crystal	functional	first-electron trap depth [eV]	optical ionization energy of the first trapped electron [eV]	binding energy Eb [eV]
threefold-coordinated F adjacent to Si in polar HfO2 at Δμ(O) = −3.7 eV	r²SCAN (Freysoldt)	0.687	2.83	0.223